Simulation summary

Compound & Space group & Case & Functional & Remark & Result \\
\hline
O substituting for N at the Σ13 (510)[001] symmetric tilt grain boundary in rock-salt TiN & - & substituting for N 1.6 Å from the boundary plane, one solute atom per 0.91 nm² & r²SCAN & not checked against measurements & E$_{seg}$ relative to a substitutional site in bulk TiN (negative if bound) -0.27 eV \\
gas-phase dissociative ionization e⁻ + Nb(SiMe3)F4 → NbF4⁺ + SiMe3 + 2 e⁻ & - & - & r2SCAN-D4//ωB97X-D3(BJ) & not checked against measurements & thermochemical onset at 0 K 10.00 eV \\
h-BN & P63/mmc & Mg on B's site next to Mg on B's site, at the measured lattice, charge -2 & r²SCAN & such values missed their lab check & initial-state chemical shift of the nitrogen 1s binding energy for one atom 1.2 Å from the centre of the defect, referenced to the perfect lattice -3.65 eV; initial-state chemical shift of the nitrogen 1s binding energy for one atom 2.2 Å from the centre of the defect, referenced to the perfect lattice -3.18 eV; initial-state chemical shift of the nitrogen 1s binding energy for one atom 2.3 Å from the centre of the defect, referenced to the perfect lattice -3.45 eV; initial-state chemical shift of the nitrogen 1s binding energy for one atom 2.7 Å from the centre of the defect, referenced to the perfect lattice -1.77 eV; initial-state chemical shift of the nitrogen 1s binding energy for one atom 2.8 Å from the centre of the defect, referenced to the perfect lattice -3.79 eV; initial-state chemical shift of the nitrogen 1s binding energy for one atom 2.9 Å from the centre of the defect, referenced to the perfect lattice -1.23 eV \\
Fe substituting for Pd in freestanding pentagonal-structured monolayer PdSe$_2$ & - & - & dielectric-dependent range-separated hybrid r2SCAN & - & favoured charge state q for E$_F$ in the middle of the gap 0.00 e; most positive stable charge state 1 e; lower end of the range of stable charges -1 e \\
a-InGaO (In:Ga = 1:2) & - & In atom (bonded to 6 O; 3.51 Å from the defect) at an O vacancy (charge +2; the missing O was bonded to 2 In and 1 Ga; nearest metals Ga at 2.2 Å, In at 2.5 Å, Ga at 2.5 Å, In at 2.9 Å and In at 3.5 Å) & HSE06 on r2SCAN geometries & such values missed their lab check, which had only other elements; a learned potential made the glass & C_Q (e²qQ/h) of ¹¹⁵In -126 MHz \\
a-SiO$_2$ (4.1 OH/nm²) & - & Ge atom (in F2Ge; bonded to 2 F, and to 2 O of the surface) of the adsorbed product of the step O-H* + O-GeF3* → (O)2GeF2* + HF (earlier: GeF4 binds at O-H and loses F as HF), coverage 0.69 × 10¹⁴ cm⁻² & PBEsol ΔSCF on r2SCAN+rVV10 geometries & its lab check passed, but had no case like this; one small patch, and a learned potential made the glass; the surface is metastable, as it has a lower form; a 3p hole stands in for the 3d one; the product may have lower forms & BE(Ge 3d5/2) relative to E$_{vac}$ of the surface prior to adsorption (single-line experimental calibration) 39.25 eV \\
cyclo[CH(SiI3)CHCHCHCH] adsorbed on Mo/Si-terminated tetragonal MoSi2(110) & - & - & rev-vdW-DF2 & this method missed its lab check on binding energies; some starts fell apart, so it may be short-lived & harmonic free energy of adsorption at 10 Pa and 200 °C -1.55 eV; harmonic free energy of adsorption at 10 Pa and 300 °C -1.26 eV; harmonic free energy of adsorption at 10 Pa and 400 °C -0.97 eV \\
wurtzite BeO & P63mc & vacancy of O next to interstitial H, charge -3 & r²SCAN & such values missed their lab check & initial-state chemical shift of the oxygen 1s binding energy for one atom 2.1 Å from the centre of the defect, referenced to the perfect lattice -3.30 eV; O 1s E$_B$(defective) − E$_B$(pristine), initial state only, single atom, 3rd highest value of 3 kinds of site at 2.2 Å from the defect centre -2.44 eV; O 1s BE shift vs. defect-free bulk in the initial-state approximation (single atom 2.2 Å from the defect centre, 2nd highest in value of 3 environments at this distance) -2.37 eV; initial-state ΔE$_B$(O 1s), defective minus perfect crystal, for a single atom 2.2 Å from the defect centre (highest signed value of 3 site types there) -2.18 eV; initial-state chemical shift of the oxygen 1s binding energy for one atom 2.3 Å from the centre of the defect, referenced to the perfect lattice -1.55 eV; initial-state chemical shift of the oxygen 1s binding energy for one atom 2.8 Å from the centre of the defect, referenced to the perfect lattice -1.57 eV \\
gaseous AlF3 & - & name: aluminium trifluoride & binary-encounter-Bethe (BEB) theory on G0W0 levels//ωB97X-D3(BJ) & not checked against measurements & electron energy E$_{max}$ at peak ionization cross section 112 eV \\
bare Ge(100) p(2×2) surface with tilted dimers & - & C atom (bonded to 3 H and S) of intact adsorbed MeSH, coverage 0.78 × 10¹⁴ cm⁻² & r2SCAN ΔSCF on r2SCAN+rVV10 geometries & not checked against measurements & initial-state part of the C 1s shift (relative to C bonded to 3 H and S in gaseous MeSH) 1.28 eV \\
amorphous InGaZnO$_4$ generated with a cooling rate of 270 K/ps & - & Ga atom (bonded to 4 O; 3.47 Å from the defect) at an O vacancy with one H 3.5 Å away (charge -1; as H on metal; the missing O was bonded to 1 In and 3 Zn; the metals nearest to the vacant site are In at 1.6 Å, In at 1.8 Å, Zn at 2.0 Å, Zn at 3.6 Å and In at 3.9 Å) & HSE06 on r2SCAN geometries & such values missed their lab check; a learned potential made the glass; metals trap two of the electrons, and in HSE06 such forms are almost never as stable as charge +1; includes a lasting rearrangement of the glass & C_Q(⁷¹Ga) -11.3 MHz \\
interstitial C near the SiO$_2$/4H-SiC interfaces on both polar faces (model 3) & - & 1.3 Å from interface 1 on the amorphous SiO$_2$ side, Si face (0001) of 4H-SiC, q = +2: 1 O + 1 Si bonds, q = -2: 1 O + 2 Si bonds & TASK & one site in one model; includes a wider rearrangement of the stack; the same calculation in HSE06 missed its lab check & effective U for charge state +1 0.59 eV; effective U for charge state 0 2.88 eV; effective U for charge state -1 0.07 eV \\
a-InZnO (In:Zn = 1:1) & - & O atom (bonded to 3 In; to 3 In and 1 Zn without the defect; 2.98 Å from the defect) at an O vacancy with one H 2.2 Å away (charge -1; as H on metal; the missing O was bonded to 2 In and 1 Zn; the metals nearest to the vacant site are In at 1.6 Å, In at 1.8 Å, Zn at 2.3 Å, In at 3.2 Å and In at 3.3 Å) & r²SCAN & such values missed their lab check; a learned potential made the glass; the structure isn't a minimum in HSE06; it may ionize in a larger cell; metals trap two of the electrons, and in HSE06 such forms are almost never as stable as charge +1 & C_Q(¹⁷O) 4.65 MHz; EFG asymmetry parameter η 0.43 \\
gas-phase SeH(NiPr$_2$) fragmenting into Se(NiPr$_2$) and atomic hydrogen & - & - & B2GP-PLYP-D3(BJ)//ωB97X-D3(BJ) & not checked against measurements & energy required to break the bond at T = 0 K 2.47 eV \\
gas-phase ligand exchange ScCp2Cl + Al(CH3)3 → Sc(CH3)CpCl + Al(CH3)2Cp & - & - & ωB97X-D3(BJ) & - & ΔS of reaction at 1 bar and 298 K 20.4 J/(mol K); ΣZPE(products) − ΣZPE(reactants) -4.9 kJ mol⁻¹ \\
the reaction SiH2F* → SiHF* + H* on Ni/Si-terminated NiSi(010) (axes b < a < c) & - & - & optB88-vdW//rev-vdW-DF2 & not checked against measurements; a bond is so stretched that an adsorbate may be little more than its pieces & ΔE of reaction with adsorbates at infinite separation -0.61 eV \\
Ti impurity at the Σ27 (115)/[1-10] symmetric tilt grain boundary in fcc Cu & - & replacing Cu, 3.01 solute atoms per nm² & r²SCAN & may depend on the cell's size & shortest Ti–Ti interatomic distance 2.53 Å; shortest titanium-copper distance 2.62 Å; Bader charge q$_B$ of the Ti impurity 1.11 e; Δδ$_n$ (normal expansion, relative to clean GB) 0.10 Å \\
oxygen-vacancy–chlorine complex near the interface of an amorphous Al$_2$O$_3$ film on amorphous SiO$_2$ & - & at a depth of 1.2 Å in amorphous Al$_2$O$_3$ from interface 1 & TASK & one site in one model; includes a wider rearrangement of the stack; the same calculation in HSE06 missed its lab check & +1/-1 trap level above the valence band edge of amorphous Al$_2$O$_3$ 4.06 eV \\
reaction Ru(EtCp)2* → Ru(cyclo[C(CHCH3)CHCHCHCH])(EtCp)* + H* on Al-terminated RuAl(100) precovered with 4.3 C2H5 per nm² & - & cell cross-section 1.61 nm^2 & RPBE//rev-vdW-DF2 & - & transition-state energy relative to the gas-phase reactant 3.78 eV; transition-state destabilisation relative to the clean surface, both energies referenced to the gas (positive = less stable) 1.95 eV \\
SiO2 on Si(110) & - & Si atom (bonded to 1 F at 1.59 Å, 2 O at 1.60 to 1.61 Å and 1 Si at 2.32 Å; bonded to the added F; 1.3 Å into the amorphous SiO2 from the interface) at a Si dangling bond (backed by two O and one Si) with added F (charge 0; 1.7 Å into the amorphous SiO2 from the interface) in a stack & HSE06 ΔSCF & atoms' shifts narrowly missed their lab check; one small model of the interface; the frozen core made Si's shifts 12% too large in test molecules; includes this model's interface dipole & Si 2p binding energy shift with respect to the average in the interior of defect-free silicon 2.76 eV \\
amorphous 1:4:1 indium-gallium-zinc oxide & - & Zn atom (bonded to 4 O; to 5 O without the defect; 2.50 Å from the defect) at an O vacancy (charge 0; the missing O was bonded to 1 In, 1 Ga and 1 Zn; nearest metals Ga at 1.5 Å, In at 1.8 Å, Zn at 2.5 Å, Ga at 3.3 Å and Ga at 3.5 Å) & r²SCAN & not checked against measurements; a learned potential made the glass; with the core hole its sign may differ & initial-state ΔBE(Zn 1s) vs. the Zn mean in the defect-free film 0.30 eV; Zn 1s binding energy shift in the initial-state approximation, relative to the same atom without the defect 0.23 eV \\
bcc Mo(001)/N/bcc Mo(001) junction with 6.7 N atoms per nm² & - & lower layer first, close-packed rows parallel & RPBE & the same calculation in r2SCAN missed its lab check; an idealized interface & smallest work of separation among the possible fracture planes 3.54 J/m^2 \\
bimolecular gas-phase exchange NbH$_3$F$_2$ + SiH$_4$ → NbH$_4$F + SiH$_3$F & - & - & ωB97X-D3(BJ) & - & internuclear separation of the reacting Nb–F bond in the first reactant 1.85 Å; Mayer bond order of the reacting Nb-F bond in the first reactant 0.96; Hirshfeld charge of Nb in the first reactant 0.81 e; bond distance d(Si–H) (reactant 2, reacting bond) 1.48 Å; Mayer bond order of the reacting Si-H bond in the second reactant 0.96; charge on the silicon centre in the second reactant by Hirshfeld partitioning 0.29 e \\
reaction Al(EtCp)I2* → Al(EtCp)I* + I* on Al-terminated Ni2Al3(10-11) & - & - & harmonic transition-state theory on RPBE//rev-vdW-DF2 & an adsorbate's ring lies on the surface, and has nearly left its metal & log10 of the forward rate coefficient in s⁻¹ at 200 °C 12.0; log10 of the forward rate coefficient in s⁻¹ at 300 °C 12.0; log10 of the forward rate coefficient in s⁻¹ at 400 °C 12.1 \\